| Crystal | Symmetry | System | Method | Remark | Result |
|---|---|---|---|---|---|
| reaction Ni(cyclo[CCHCHCHCH])(CH2CHCH2)* → Ni(CH2CHCH2)* + cyclo[CCHCHCHCH]* on Ni-terminated δ-Ni2Si(100) (axes b < a < c) | - | - | harmonic transition-state theory on RPBE//rev-vdW-DF2 | an adsorbate's ring lies on the surface, and has nearly left its metal | log10(k<sub>1</sub>/s⁻¹), forward step, T = 200 °C 7.9; log10(k<sub>1</sub>/s⁻¹), forward step, T = 300 °C 8.8; log10(k<sub>1</sub>/s⁻¹), forward step, T = 400 °C 9.4 |
| wurtzite ZnO | P63mc | Pb on Zn's site, net spin 0 μB at charge +2 and 1 μB at charge +1 | HISS | such values missed their lab check | emission FWHM at 0 K for electron capture in charge state +2 0.51 eV |
| B-O bond-breaking step in the etching of borosilicate glass by aqueous F⁻ (cluster model B(OH)<sub>2</sub>-OSi(OH)<sub>3</sub>) | - | associative attack at 1 molar etchant, with 4 more water molecules included explicitly | PBE0-D3(BJ)/SMD//B3LYP-D4 | this method missed its lab check | Gibbs free energy of association of the separated reactants into the reactant complex at 25 °C -0.2 kJ/mol; first transition-state free energy referenced to the reactants at infinite separation (boron–fluorine bond formation, 25 °C) 20.9 kJ/mol; Gibbs free energy of the intermediate (adduct) relative to the separated reactants at 25 °C -11.8 kJ/mol; free energy of the second transition state (B–O bond breaking) relative to the isolated reactants at 25 °C 52.2 kJ/mol; ΔG of the product complex vs. separated reactants (25 °C) -1.6 kJ/mol |
| m-HfO<sub>2</sub> (-111) slab in vacuum (P21/c, 6 cation layers) | - | with 2 H2O taken up on each face, doped with 1 Al for Hf and 1 interstitial H per 44 Å² cell, dopants in the middle layers | r2SCAN on r2SCAN+rVV10 geometries | not checked against measurements; sensitive to the arrangement of H | unsigned change in vacuum-level step relative to the undoped film 0.23 eV |
| cobalt | No. 194 | tensile axis ∥ [10-10], all other σ<sub>ij</sub> = 0 | RPBE | not checked against measurements; in PBEsol an instability sets in before the peak | engineering strain corresponding to the ideal tensile strength 25 % |
| amorphous Ga-Zn oxide (Ga:Zn = 1:1) | - | O atom (bonded to 2 Ga and 2 Zn; 2.98 Å from the defect) at interstitial H (charge -1; as H on metal; nearest metals Zn at 1.6 Å, Zn at 1.7 Å, Ga at 3.2 Å, Ga at 3.2 Å and Ga at 3.5 Å) | LAK on r2SCAN geometries | such values missed their lab check; a learned potential made the glass; usually not the lowest form at this charge; includes a lasting rearrangement of the glass | C_Q(¹⁷O) -2.40 MHz |
| aluminum nitride | - | defect pair of hafnium substituting for aluminum and sulfur substituting for nitrogen (Hf<sub>Al</sub>–S<sub>N</sub>), charge +1, spin 1/2, about Cs symmetry, nucleus: Al with 3 N at 1.85 to 1.86 Å and 1 S at 2.21 Å, 3.75 Å from the atom with the most spin, mean of 2 alike | HSE06 hybrid DFT | the isotropic part lacks core polarization | isotropic ²⁷Al HFCC 9.24 MHz; axial part b of the aluminum-27 hyperfine interaction (A∥ = A<sub>iso</sub> + 2b) 1.12 MHz |
| amorphous ternary oxide containing gallium and zinc in a mole ratio of 1 to 5 | - | Zn atom (neighbours O at 1.92, 1.96 and 1.99 Å; H at 1.61 Å; nearest metal Zn at 2.84 Å; 1.61 Å from the defect) at an O vacancy holding two H (charge 0; as two H on metals; the missing O was bonded to 4 Zn; nearest metals Zn at 1.6 Å, Zn at 2.1 Å, Zn at 2.1 Å, Zn at 2.7 Å and Zn at 3.5 Å) | r2SCAN meta-GGA | such values missed their lab check; a learned potential made the glass; includes a lasting rearrangement of the glass | ⁶⁷Zn quadrupole coupling C_Q (eQV_zz/h) 14.5 MHz; η (EFG) 0.60 |
| InGaZnO<sub>4</sub> quenched into the amorphous state at 3 K ps⁻¹ | - | O atom (bonded to 2 In and 2 Zn; 2.76 Å from the defect) at an O vacancy (charge 0; the missing O was bonded to 2 In and 2 Zn; nearest metals In at 1.9 Å, In at 1.9 Å, Zn at 2.2 Å, Zn at 2.3 Å and Ga at 3.4 Å) | LAK on r2SCAN geometries | such values missed their lab check; a learned potential made the glass | C_Q(¹⁷O) 2.66 MHz |
| amorphous In-Ga-Zn-O (In:Ga:Zn = 3:2:1) | - | O atom (bonded to 4 In; 3.78 Å from the defect) at an O vacancy holding one H (charge -1; as H on metal; the missing O was bonded to 1 In, 1 Ga and 1 Zn; nearest metals In at 1.7 Å, Ga at 1.8 Å, Ga at 2.7 Å, Ga at 3.1 Å and In at 3.7 Å) | r2SCAN meta-GGA | such values missed their lab check; a learned potential made the glass; metals trap two of the electrons, and in HSE06 such forms are almost never as stable as charge +1; includes a lasting rearrangement of the glass; the sign means little, as η is near 1 | C_Q(¹⁷O) 2.72 MHz; η (EFG) 1 |
| gallium arsenide | - | defect pair of antisite arsenic on the gallium sublattice and tellurium substituting for arsenic (As<sub>Ga</sub>–Te<sub>As</sub>), lowest-energy structure taken separately for each charge | r2SCAN meta-GGA | one charge would lose its carrier to a band | (+/0) charge transition level above the VBM 1.02 eV; pressure coefficient of the (+1/0) transition level relative to the valence band maximum 15 meV/GPa; rate of change with pressure of E<sub>C</sub> − E<sub>T</sub> for the (+1/0) level 96 meV/GPa |
| C dangling bond (backed by three Si) with added NH2 near the interface of Al2O3 on 4H-SiC(0001) | - | 1.1 Å from the Al<sub>2</sub>O<sub>3</sub>/4H-SiC(000-1) C-face interface (interface 2), on the 4H-SiC side | HSE06 hybrid DFT | one site in one model; the site was built around H, so may be tight; a lower structure may be missing; the passivant also bonds to other atoms; its depth differs with its charge; not checked against measurements | passivation reaction energy (negative if exothermic) exchanging atoms with N2 molecules and H2 molecules (Fermi level at mid-gap of 4H-SiC) -0.39 eV; NH<sub>3</sub>-based passivation reaction energy with 1/2 H<sub>2</sub> by-product (negative if exothermic), Fermi energy at mid-gap of 4H-SiC 0.72 eV |
| reaction of RuOF<sub>4</sub> with HI to form RuOF<sub>3</sub>I and HF in the gas phase | - | - | ωB97X-D3(BJ) | - | Ru-I bond length in the first product (bond formed by the reaction) 2.52 Å; Mayer bond order of the new Ru-I bond in the first product 1.15; Hirshfeld stockholder charge on the first product's ruthenium atom 0.83 e; new H–F bond length in the second product 0.93 Å; H–F Mayer bond order in the second product (new bond) 0.97 |
| gaseous NClBr | - | name: bromochloronitrogen | binary-encounter-Bethe (BEB) theory on G0W0 levels//ωB97X-D3(BJ) | not checked against measurements | total ionisation cross section σ<sub>ion</sub> for 100 eV electrons 8.85 Å²; total ionisation cross section σ<sub>ion</sub> for 200 eV electrons 6.88 Å²; total ionisation cross section σ<sub>ion</sub> for 500 eV electrons 3.96 Å²; total ionisation cross section σ<sub>ion</sub> for 1000 eV electrons 2.38 Å² |
| SiO<sub>2</sub>(101) (α-cristobalite, 4.9 single silanols/nm²) | - | band of the antisymmetric N-C stretch of CH3 bonded to N (mixed with the rock of CH3 bonded to N; the higher in wavenumber of 2 such; one mode per cell) at the reacting site after the step O-SiMe3* + ZrCp(NMe2)3 → O-Zr(C5H5)(NMe2)2* + SiMe3(NMe2) (earlier: SiMe3(NMe2) binds at O-H and loses NMe2 as HNMe2), supercell cross-section 1.6 nm² | r2SCAN+rVV10 | the product may have lower forms | average interatomic distance in the bonds that stretch 1.448 Å; Cartesian harmonic force constant k coupling the two atoms along their bond 20.2 eV/Å²; contribution of the assigned motion to the band 75 % |
| amorphous SnO2 | - | one Ne atom | r2SCAN+rVV10 | not checked against measurements; a learned potential made the glass | ΔE<sub>sol</sub> (free gas → lowest-energy site, negative if exothermic, median over 5 cells) 0.48 eV; ZPE-corrected solution energy at the most stable site (relative to the free gas, negative if bound, median of 5 cells) 0.53 eV |